Calculated properties

r2SCAN+rVV10 predicts that NbTe2 [P6_3/mmc] has a ρ_calc of 6.93 g/cm^3, a formation energy ΔE_cp relative to the most competing phases of -49 meV atom⁻¹, an E_coh of 4.47 eV/atom and a total DOS at the Fermi energy of 0.32 per eV per atom. Measurements on NbTe2 (hexagonal) find a density of 7.6 g/cm³ (298 K). r2SCAN+rVV10 predicts that Ti3PtP2 [Pmn21] has a ρ_calc of 7.65 g/cm^3, a formation energy ΔE_cp relative to the most competing phases of 97 meV atom⁻¹, an E_coh of 5.80 eV/atom and a total DOS at the Fermi energy of 0.62 per eV per atom.